Computed values

When the reaction Zr* + 4 F* + 2 Hdmae(g) → Zr vacancy + ZrF2(dmae)2(g) + 2 HF(g) (dmae = 2-dimethylaminoethoxide) at a top Zr atom (originally bonded to 6 F; already out on the surface, 6.4 Å from its lattice site) on surface-fluorinated monoclinic ZrO2(-111) (F coverage: 18.0 atoms/nm²) (with surface reconstruction, 1.33 nm² surface cell) is calculated with ωB97M-V//r²SCAN+rVV10 (remark: r2SCAN+rVV10 missed its lab check on which materials etch; the surface has many rebuilt forms, and lower ones may exist; the surface is metastable, as it has a lower form), the ΔE_overall per atom removed is 2.18 eV.

When an O atom (bonded to 2 In and 1 Ga; 2.92 Å from the defect) at interstitial H (charge +1; as a hydroxyl; nearest metals Ga at 2.4 Å, Zn at 2.5 Å, Ga at 2.7 Å, Zn at 2.8 Å and In at 2.9 Å) in amorphous indium gallium zinc oxide with an atomic ratio of In:Ga:Zn = 1:1:2 is calculated with LAK on r²SCAN geometries (remark: such values missed their lab check; a learned potential made the glass), the NQCC C_Q for ¹⁷O is 4.44 MHz.

When a Si atom (bonded to 3 O and C, and to O of the surface) of intact adsorbed Si(nPr)(OMe)3 on (-111)-oriented monoclinic ZrO2 after surface hydroxylation (4.5 × 10¹⁴ OH/cm² in bridging sites) (surface coverage 0.75 nm⁻²) is calculated with HSE06 ΔSCF on r²SCAN+rVV10 geometries (remark: its lab check passed, but had no case like this; a bond of the surface opens), the BE(Si 2p3/2) relative to E_vac of the surface prior to adsorption (single-line experimental calibration) is 107.35 eV.

When the reaction CCH2CHCC* → CCHCHCC* + H* on Ir(100) is calculated with RPBE//rev-vdW-DF2 (remark: not checked against measurements), the ΔE_rxn (species adsorbed separately) is 0.00 eV.

We ran DD-PBE0 on HSE06 geometries on the nitrogen self-interstitial paired with a substitutional iron impurity at the gallium site (N_i–Fe_Ga) in wurtzite GaN (charge +2, spin 2, about C1 symmetry, nucleus: Ga with 4 N at 1.94 to 1.97 Å, 3.26 Å from the atom with the most spin) (remark: may be spin-contaminated; the sign means little, as η is near 1) and found that its ⁶⁹Ga quadrupolar coupling constant CQ is 7.16 MHz.

We ran DD-PBE0 on HSE06 geometries on C on O's site next to Mg on Al's site in alpha-Al2O3 in R-3c (charge -1, spin 1, about C1 symmetry, nucleus: O with 4 Al at 1.85 to 1.97 Å, 2.69 Å from the atom with the most spin) and found that its ¹⁷O Fermi contact term is -14.9 MHz, its axial component of the ¹⁷O hyperfine tensor, (A∥ − A_iso)/2 is -3.31 MHz, its e²qQ/h for ¹⁷O is 2.20 MHz and its spin density integrated over the atom's Voronoi cell is 0.042 electrons.

We ran r²SCAN+rVV10 on wurtzite GaN with 12.5% Sr and 12.5% Zr on the cation sublattice (zero stress, one Ga36Sr6Zr6N48 special quasirandom structure (SQS)) (remark: the same calculation in HSE06 missed its lab check) and found that its calculated energy band gap (counting any defect levels) is 1.18 eV.

When the reaction Ru(dmpd)2* → Ru(CH3C(CH2)CHC(CH2)CH2)(dmpd)* + H* on Ru(10-15) precovered with 5.9 NH per nm² (1.69 nm² cell, dmpd: 2,4-dimethylpentadienyl) is calculated with harmonic transition-state theory on r²SCAN+rVV10//rev-vdW-DF2 (remark: the same calculation in rev-vdW-DF2 missed its lab check on clean surfaces' barriers; the layer rearranges into a higher form than its reference, and a lower one may exist; the search may have missed a lower arrangement of the layer; may be too fast, as any rise to the separated fragments isn't counted), the decadic logarithm of the forward rate coefficient in s⁻¹ at 200 °C is 8.9, the decadic logarithm of the forward rate coefficient in s⁻¹ at 300 °C is 9.6, the decadic logarithm of the forward rate coefficient in s⁻¹ at 400 °C is 10.1 and the log10 of the reactive sticking coefficient at 300 °C, neglecting site blocking by the layer is 0.0.

We ran r²SCAN ΔSCF on r²SCAN+rVV10 geometries on a surface O atom (bonded to 3 La, and to Hf of the adsorbate; 0.2 Å above the adsorbate-free surface's top heavy atom) beside intact adsorbed Hf(NMe2)4 on clean hexagonal La2O3(0001) (surface coverage 0.83 nm⁻²) (remark: its lab check passed, but had no case like this; a little less sure, as it converged slowly) and found that its BE(O 1s) relative to E_vac of the surface prior to adsorption (single-line experimental calibration) is 533.81 eV.

We ran harmonic transition-state theory on RPBE//rev-vdW-DF2 on the reaction Ni(EtCp)2* → Ni(cyclo[C(CHCH3)CHCHCHCH])(EtCp)* + H* on Ni/Si-terminated NiSi(111) precovered with 2.6 H per nm² (slab cell with a surface area of 1.54 nm²) (remark: may be too fast, as any rise to the separated fragments isn't counted) and found that its decadic logarithm of the forward rate coefficient in s⁻¹ at 200 °C is 5.5, its decadic logarithm of the forward rate coefficient in s⁻¹ at 300 °C is 7.0 and its decadic logarithm of the forward rate coefficient in s⁻¹ at 400 °C is 8.0.

When Ruddlesden-Popper Ca5Ti4O13 (stress-free, space group Cmc21, the ideal Ruddlesden-Popper cell's axes a ≤ b) is calculated with DFT-PBEsol (remark: not checked against measurements), the average Ti polar off-centering along a is 0.022 Å, the b component of the average Ti polar displacement is 0.022 Å and the average Ti polar off-centering along c is 0.000 Å.

We ran LC-ωPBE-D3(BJ)/SMD//B3LYP-D4 on the aqueous cleavage of the Si-C bond of SiF3-CH2SiH3 (a cluster model of SiC or SiCO) by water (helped by NH3) (3 further explicit waters, etchant at 1 mol/L, associative path) (remark: this method missed its lab check) and found that its ΔG‡(25 °C, largest rise from reactants or any earlier minimum) is 135.2 kJ/mol and its log10(k_Eyring/s⁻¹) per bond at 25 °C with 1 mol/L etchant is -10.9.